Computed values

the reaction cyclo[CCH(O)CH2CH2CHCH]* → cyclo[CCH(O)CH2CHCHCH]* + H* on Ru(10-11)
functional: RPBE//rev-vdW-DF2
remark: not checked against measurements
ΔE of reaction with adsorbates at infinite separation: -0.32 eV

the gas-phase reaction V(iPr)Cl3 → VCl3 + iPr
functional: PBE0-D3(BJ)
V-C bond length to the leaving ligand in the reactant: 1.973 angstrom
total Mayer-Wiberg bond order to the leaving ligand: 0.90
reciprocal of the compliance constant of the bond that breaks: 183 N/m
Σq_Bader over the atoms of the leaving ligand, reactant state: -0.15 e
bond snapping energy (electronic, unrelaxed fragments): 200 kJ/mol

wurtzite Al₀.₇₅Sc₀.₂₅N alloyed with Lu at 12.5% of the cation sites, σ = 0, single SQS configuration, Al₃₀Sc₁₂Lu₆N₄₈
functional: DFT-LDA
remark: not checked against measurements
a-axis lattice constant: 3.292 angstrom
lattice parameter c: 4.924 angstrom

adsorbed CH₂ on hydroxylated alpha-Al₂O₃(0001), 15.3 bridging OH/nm², non-dissociative adsorption, θ = 0.73 nm⁻²
functional: r2SCAN+rVV10
remark: not checked against measurements; at best metastable, as a reacted form is lower in r2SCAN+rVV10
ΔE_ads (negative means binding): -1.35 eV

cubic Y2O3 (Ia-3), interstitial H, charge -1
functional: r2SCAN meta-GGA
remark: such values missed their lab check, which had only other elements
Y 3d ΔBE (initial state, defective minus perfect crystal, 4-atom average at 2.3 Å from the defect center): -0.23 eV
Y 3d ΔBE (initial state, defective minus perfect crystal, 3-atom average at 4.4 Å from the defect center): -0.34 eV

interstitial atom of N sitting inside the free-standing WSi₂N₄ monolayer
functional: HSE06 hybrid DFT
remark: the same atoms are lower as another defect; an unsure charge correction; such values missed their lab check
ε(-1/-2) − Ev: 3.22 eV
Ec − ε(-1/-2): -0.58 eV
(-1/-2) charge transition level relative to the vacuum level: -2.26 eV

graphite(0001) slab, one impact of a neutral 5 eV Ar atom, incident axis tilted 60° from the surface normal, two top-layer C atoms 1.38 and 1.31 Å off axis, slab T = 0 K, depth from the top host atom (+ below, − above)
functional: r2SCAN molecular dynamics
remark: the total energy wasn't well conserved; one trajectory, not a mean
total kinetic energy of the slab atoms after 1.3 fs: 0.00 eV
total kinetic energy of the slab atoms after 15.6 fs: 0.01 eV
total kinetic energy of the slab atoms after 28.6 fs: 0.03 eV
total kinetic energy of the slab atoms after 41.6 fs: 0.10 eV
total kinetic energy of the slab atoms after 57.2 fs: 0.31 eV
total kinetic energy of the slab atoms after 72.8 fs: 0.49 eV

Mo(110) (clean) vs. a-TiO₂ (4.1 OH nm⁻²), initial uptake of MoCl5 after the inhibitor pyridine (100 Pa; a layer with a one-molecule gap in each cell wherever it stays), partial pressure of the precursor: 10 Pa
functional: transition-state theory on optB88-vdW//r2SCAN+rVV10 (no better than guessing on published processes)
remark: r2SCAN+rVV10 missed its lab check on sticking probabilities; first steps on ideal surfaces, not a film's selectivity; one patch of a glass that a learned potential made; the limits are for a further step that takes 1 s or no time; this approach missed its lab check on selectivity; uptake on Mo(110) may be too high
log10 uptake-rate ratio, Mo(110) over TiO₂, at 550 °C (lower bound): -1.8
upper bound on log10 of the uptake-rate ratio, Mo(110) to TiO₂, at 550 °C: 0.8

amorphous InGaZnO4 (cooled at 270 K/ps), O atom (bonded to 2 Ga and 1 Zn; 2.60 Å from the defect) at interstitial H (charge -1; as H on metal; nearest metals Zn at 1.7 Å, In at 1.9 Å, Zn at 2.6 Å, Ga at 2.8 Å and Ga at 3.0 Å)
functional: r2SCAN meta-GGA
remark: such values missed their lab check; a learned potential made the glass; usually not the lowest form at this charge
¹⁷O quadrupole coupling C_Q (eQV_zz/h): 5.71 MHz
EFG tensor asymmetry: 0.38

O-site N in amorphous In-Zn mixed oxide ([In]:[Zn] = 1:5), O site originally coordinated by four Zn atoms at 1.96, 1.99, 2.01 and 2.09 Å
functional: DD-PBE0
remark: a learned potential made the glass; not checked against measurements, and a related check on crystals missed; a single hole may be bound too weakly; one site in one model
effective U of the defect: -0.35 eV

gas-phase electron-impact dissociative ionization e + SiClBrI → SiClBr⁺ + I + 2e
functional: CCSD(T)//ωB97X-D3(BJ)
remark: not checked against measurements
thermochemical reaction threshold ΔE(0 K): 10.76 eV

Hf_Zn-H complex near the a-Al₂O₃/a-InGaZn₄O₇ interface, 2.3 angstroms inside the InGaZn₄O₇ (amorphous) from interface 1
functional: HSE06 hybrid DFT
remark: one site in one model; shallow levels aren't counted
thermodynamically stable charge state with EF at the valence band maximum of amorphous InGaZn₄O₇: 3 e
equilibrium charge state at EF = EC in a-InGaZn₄O₇: 1 e

ZrC (Fm-3m), Cu migration by the vacancy mechanism, on C's site, paired with a vacancy of C, rich limits set by the pure elements or spontaneous vacancies, ignoring other compounds
functional: RPBE on r2SCAN geometries
remark: the same calculation in r2SCAN missed its lab check; diffusion in real samples may be far faster
activation energy of diffusion with equilibrium vacancies, Zr-rich: 2.69 eV
activation energy of diffusion with equilibrium vacancies, C-rich: 3.57 eV

reaction Rh(cod)(Cp)* → Rh(Cp)* + cod* on Rh(111), cod: 1,5-cyclooctadiene
functional: rev-vdW-DF2
remark: this method missed its lab check; DFT didn't follow the whole path
activation energy from the adsorbed reactant: 1.72 eV
apparent activation energy relative to the gas-phase reactant: 0.18 eV

an isolated pair of neutral S and Ag atoms, lowest electronic state found, relative to the separate atoms
functional: scalar-relativistic MP2
remark: not checked against measurements
energy relative to the separated atoms at R = 0.25 Å: 8059.6 eV
energy relative to the separated atoms at R = 0.3 Å: 5359.1 eV
energy relative to the separated atoms at R = 0.35 Å: 3718.3 eV
energy relative to the separated atoms at R = 0.4 Å: 2597.9 eV
energy relative to the separated atoms at R = 0.45 Å: 1862.3 eV
energy relative to the separated atoms at R = 0.5 Å: 1371.9 eV

Se-site-doped 2H-MoSe₂ (P63/mmc) with an atomic ratio As/(Se + As) of 2.08% (6.7×10²⁰ cm⁻³), ordered uncharged dopants in a bulk layered crystal, r2SCAN+rVV10-optimized lattice of the undoped material, spin-orbit effects ignored
functional: HSE06 on r2SCAN+rVV10 geometries
remark: not checked against measurements
ratio of free-hole concentration to dopant concentration: 1
theoretical host bandgap before doping: 1.388 eV